ordered Hf0.5Zr0.5S2 (P2/m, #10), -1.6% biaxial strain in the (001) plane by r2SCAN+D3(BJ) → energy difference ΔE with respect to the unstrained lattice 3.920 meV/atom, average in-plane stress (tensile positive) -1.705 GPa
ZrFeRhGa (F-43m, #216), +1.5% biaxial strain in the (001) plane by MS-PBEl → energy difference ΔE with respect to the unstrained lattice 6.885 meV/atom, average in-plane stress (tensile positive) 5.061 GPa